Simulation summary

Formula, Space group, Functional, Remark, Result
MnTiI5, Ama2, r²SCAN+U, -, largest atomic moment 4.51 μB; magnetisation 0.00 T; lead of parallel spins over the best other order -26 meV per magnetic atom
Cs3Ni2AsO2(AsO4)2, P1, r²SCAN+U, -, density 4.57 g/cm³; energy above competing phases 27 meV/atom
SnP2S, Pmn2_1, HSE, -, calculated band gap 0.6 eV
TlIn3S5, C2/m, HSE, -, energy of formation -0.7 eV/atom
perovskite terbium manganite, -, r²SCAN, 4f moments left out, net moment 0.0 μB/atom
tetragonal zirconium oxysulfide, P4/nmm, r²SCAN, -, net moment 0.0 μB/atom
TlAuSe, Cmme, r²SCAN+rVV10, -, volume 28 Å³/atom
Mn2TiO5, Cc, r²SCAN+U, -, calculated band gap 0.7 eV